Computed values

r2SCAN+rVV10 predicts that a surface Zn atom (bonded to 3 O, and to S of the adsorbate; level with the adsorbate-free surface's top heavy atom) beside intact adsorbed EtSH on clean (10-10) surface of wurtzite ZnO (adsorbed at a surface density of 0.75 × 10¹⁴ per cm²) (remark: at best metastable, as a reacted form is lower) has a smallest bonded Zn–O distance of 1.88 angstrom, a distance from Zn to its farthest bonded O neighbor of 1.98 angstrom and a d(Zn–S_ads) of 2.39 angstrom.
r2SCAN+rVV10 gives a surface Zn atom (bonded to 4 O; 2.5 Å below the adsorbate-free surface's top heavy atom) beside the adsorbed product of the step O-AlEt2* + H2O → O-AlEt(OH)* + C2H6 (earlier: AlEt3 monomer binds at O-H and loses Et as C2H6) on OH-terminated amorphous InGaZnO4 (6.9 OH nm⁻²) (adsorbed at a surface density of 0.86 × 10¹⁴ per cm²) (remark: one small patch, and a learned potential made the glass; the surface is metastable, as it has a lower form; the product may have lower forms) a smallest bonded Zn–O distance of 1.88 angstrom and a distance from Zn to its farthest bonded O neighbor of 2.04 angstrom.